DFT results

AcScTeO6 (P312); PBEsol (remark: without LO-TO splitting); highest phonon wavenumber at q = 0 (without LO–TO splitting): 678 cm^-1